| Formula | Space group | Theory | Voigt–Reuss–Hill shear modulus [GPa] | E_VRH [GPa] | C11 [GPa] | C12 [GPa] | C44 [GPa] | Voigt-Reuss-Hill Poisson ratio ν_VRH |
|---|---|---|---|---|---|---|---|---|
| cubic MoSTe | F4̄3m, cubic | CHGNet 0.3.0 (machine-learned potential) | 3.20 | 9.16 | 23.66 | 21.20 | 5.94 | 0.431 |